DFT results

crystal & space group & lab value & functional & result \\
\hline
tetragonal Sc$_2$GaAl & P4/mmm & - & DFT (r2SCAN) & B$_0$ 82 GPa \\
monoclinic Ag$_3$In$_2$Sn$_2$ & C2/m & - & DFT (r2SCAN) & shear modulus 10.0 GPa; elastic modulus 28.5 GPa; Poisson's coefficient ν 0.42; theoretical density 8.08 g/cm3; bulk modulus B 53.9 GPa; A$_U$ 3.0 \\
orthorhombic KW$_2$O$_5$(AsO$_4$) & P2$_1$2$_1$2$_1$ & - & DFT (r2SCAN) & electric field gradient V$_{zz}$ at K -2.56 ×10²¹ V/m²; K quadrupolar asymmetry parameter η$_Q$ 0.38; absolute value of eQV_zz/h at the potassium nucleus 3.74 MHz; highest pure quadrupole resonance frequency of potassium 1.91 MHz; electric field gradient V$_{zz}$ at As 6.71 ×10²¹ V/m²; As quadrupolar asymmetry parameter η$_Q$ 0.54 \\
triclinic Na$_2$TlHgF$_8$ & P$\bar{1}$ & - & DFT (r2SCAN) & Hg spin moment magnitude (with SOC) 0.32 Bohr magnetons \\
triclinic VI$_2$·2H$_2$O & P$\bar{1}$ & - & r2SCAN+U+rVV10 & hole mass along an axis tilted 5° from [10$\bar{1}$] 3.2 mₑ; hole mass along an axis tilted 22° from [101] 5.9 mₑ \\
orthorhombic KNiVO$_4$·H$_2$O & Pmn2$_1$ & - & r2SCAN+U shifted to the HSE06 gap & refractive index for 589 nm light polarised parallel to the a-axis 1.87; RI at 589 nm (along b) 1.92; index of refraction along c at a wavelength of 589 nm 1.94 \\
Be2Sn2AsP3 & C2 & - & DFT (r2SCAN) & elastic modulus c$_{46}$ -1.2 GPa \\
orthorhombic PdAg$_4$Au$_2$ & Cmmm & - & DFT (r2SCAN) & mean atomic volume 18.1 Å³ per atom \\
orthorhombic RbFeS$_2$ & Immm & - & hybrid DFT (HSE06) & calculated minimum direct band gap 2.60 eV \\
tetragonal Ca$_3$Pd$_2$Pt & P4/mmm & - & DFT (r2SCAN) & mean atomic volume 21.3 Å³ per atom \\
rhombohedral Y$_2$Ru$_3$Ga & R$\bar{3}$m & - & DFT (r2SCAN) & occupation n_4p per Ga atom 2.3; mean energy of the filled gallium 4p states measured from the Fermi level -3.08 eV \\
LaRhSi3 & I4mm & - & DFT (r2SCAN) & L* 77; redness (a*) 1; CIELAB yellow-blue coordinate b* 2; C* value in CIELAB color space 2 \\
tetragonal Cu$_3$Au$_4$Zn & I4/mmm & - & DFT (r2SCAN) & mean atomic volume 14.8 Å³ per atom \\
tetragonal K$_2$NaIrF$_6$ & I4/m & - & DFT (r2SCAN) & calculated minimum direct band gap 2.97 eV; bandgap calculated with spin–orbit coupling (SOC) 2.67 eV \\
tetragonal K$_2$BaGeSe$_4$ & I$\bar{4}$2m & - & r2SCAN+rVV10 & effective mass of holes in the a–b plane 1.0 mₑ; hole effective mass along c 2.4 mₑ \\
ScCo3Si2 & P6/mmm & - & DFT (r2SCAN) & hyperbolic window width 0.00 eV; mean ε2 over 800–2500 nm (interband only, no Drude term) 32 \\
LiSc2Mg5 & I4/mmm & - & DFT (r2SCAN) & L* 80; redness (a*) 4; CIELAB yellow-blue coordinate b* -4; C* value in CIELAB color space 6 \\
tetragonal FeRh$_5$Zn$_4$ & P4/mmm & - & DFT (r2SCAN) & ρλ along the worst axis 21.3 ×10⁻¹⁶ Ω m²; transport spin polarization P$_t$ 18 % \\
triclinic CuGa$_2$GeO$_6$ & P1 & - & DFT (r2SCAN) & band-gap shift per unit pressure -29.8 meV/GPa; calculated V(dE_g/dV) 5.50 eV; calculated logarithmic volume derivative of the minimum direct bandgap 5.35 eV; logarithmic derivative of the magnetic moment with respect to volume 0.14; bulk modulus B 184 GPa \\
monoclinic CaSe$_2$ & C2/c & - & r2SCAN+rVV10 & band-gap shift per unit pressure -28.9 meV/GPa; calculated V(dE_g/dV) 1.29 eV; calculated logarithmic volume derivative of the minimum direct bandgap 0.84 eV; bulk modulus B 44.7 GPa \\
monoclinic ScMg$_3$Zr$_2$ & C2/m & - & DFT (r2SCAN) & C$_{abs}$/V of a small sphere in water (400–700 nm) 16 μm²/μm³; C$_{abs}$/V of a small sphere in water (700–1350 nm) 4.4 μm²/μm³ \\
orthorhombic Ba$_8$MgGa$_2$ & Imm2 & - & DFT (r2SCAN) & formation energy per atom -0.16 eV atom⁻¹ \\
monoclinic Co$_3$FeO$_8$ & Cc & - & r2SCAN+U & mean Bader charge on cobalt atoms 1.68 e; mean Bader charge on iron atoms 1.98 e; mean Bader charge on oxygen atoms -0.88 e \\
Y8AuGe5 & I-4 & - & DFT (r2SCAN) & DOS at the Fermi level 0.50 per eV per atom \\
type-II clathrate Si & Fd$\bar{3}$m & Si (cubic diamond, Fd-3m): bulk modulus = 98 GPa (298 K); Si (cubic, Fd-3m): Poisson's ratio = 0.28; Si (diamond cubic, Fd-3m): shear modulus = 63.7 GPa (300 K, square root of c44(c11-c12)/2 from single-crystal constants); Si (diamond, Fd-3m): Young's modulus = 160 GPa, density = 2.32 g/cm³ (99.95% purity) & DFT (r2SCAN) & shear modulus 50.0 GPa; elastic modulus 125 GPa; Poisson's coefficient ν 0.25; theoretical density 2.00 g/cm3; bulk modulus B 82.6 GPa; A$_U$ 0.00 \\
triclinic Ca$_2$FeWO$_6$ & P$\bar{1}$ & - & r2SCAN+U & average Bader volume of Ca 11.8 Å3; average Bader volume of Fe 9.2 Å3; average Bader volume of W 8.4 Å3; average Bader volume of O 13.0 Å3 \\
Ni3Cu2 & R-3m & - & DFT (r2SCAN) & Ni-3d N(E$_F$) per eV per Ni atom 1.44; Cu-3d N(E$_F$) per eV per Cu atom 0.18 \\
monoclinic Ga$_3$AsTe$_3$ & Cm & - & r2SCAN+rVV10 & C$_{abs}$/V of a small sphere in water (400–700 nm) 5.8 μm²/μm³; C$_{abs}$/V of a small sphere in water (700–1350 nm) 0.97 μm²/μm³ \\
Pb4P6N12S & I-43m & - & DFT (r2SCAN) & mean atomic volume 15.2 Å³ per atom \\
Ca2IrCu & Amm2 & - & DFT (r2SCAN) & electric field gradient V$_{zz}$ at Cu -4.50 ×10²¹ V/m²; Cu quadrupolar asymmetry parameter η$_Q$ 0.48; absolute value of eQV_zz/h at the copper nucleus 24.0 MHz; highest pure quadrupole resonance frequency of copper 12.4 MHz \\
triclinic C$_{16}$H$_8$Cl$_2$Cu$_2$N$_4$O$_2$ & P$\bar{1}$ & - & r2SCAN+rVV10 & m$_e$* along [110] 5.1 mₑ; electron mass in a direction 22° away from the perpendicular to the b–c plane 8.3 mₑ; electron effective mass along a direction 3° from the reciprocal axis c* 32 mₑ \\
C13H18BrNO2 & P21 & - & r2SCAN+rVV10 & energy offset between the first and second valence bands 0.00 eV \\